First-principles data

N_O point defect close to the interface of amorphous HfO$_{2}$ on amorphous InGaZn$_{4}$O$_{7}$, 2.7 Å into the a-InGaZn$_{4}$O$_{7}$ from interface 1; r²SCAN (remark: one site in one model; a metastable level in HSE06; the glass itself may hold the carrier; the same calculation in HSE06 missed its lab check); (+1/0) charge transition level above the VBM of amorphous InGaZn$_{4}$O$_{7}$: 0.47 eV
O vacancy with 2 neighboring O replaced by 2 N, near the a-Al$_{2}$O$_{3}$/a-InGaZn$_{4}$O$_{7}$ interface, 0.2 Å into the a-Al$_{2}$O$_{3}$ from interface 1; HISS (remark: one site in one model; a metastable level in HSE06; the glass itself may hold the carrier; a nearby site is lower; a lower state of another sort isn't counted; includes a wider rearrangement of the stack; the same calculation in HSE06 missed its lab check); (+2/+1) charge transition level above the VBM of amorphous InGaZn$_{4}$O$_{7}$: 2.54 eV